crystal, symmetry, method, result, experiment
Li5Ni3O8, P2/c, r²SCAN, formation enthalpy -1.6 eV atom⁻¹, -
CoNiO6Ti2, "R3, No. 146", r2SCAN+U, mass density 5.03 g/cm^3; decomposition energy ΔEd (compound minus competing phases) 15 meV/atom, -
V7O12, P-1, r2SCAN+U, largest local moment 1.52 μB; energy advantage of parallel spin alignment over the best alternative arrangement 8 meV per magnetic atom, -
AlO4P, "R-3m, No. 166", HSE06, computed E_gap 7.1 eV, AlO4P (phase not stated): optical gap 8.1 eV
CsSb3O4Cl2, P1, r2SCANh, cell volume per atom 28 Å^3/atom, -
Cl2HSc, "P6_3/mmc, No. 194", a fit to the RPA's screening (on r2SCAN's bands), inverse range of the dielectric screening 1.34 Å⁻¹, -
AcLaO6Ti2, "R32, No. 155", r²SCAN, energy advantage of parallel spin alignment over the best alternative arrangement 4 meV per magnetic atom, -
CsIO2, "Amm2, No. 38", r2SCAN+rVV10, cell volume per atom 24 Å^3/atom, -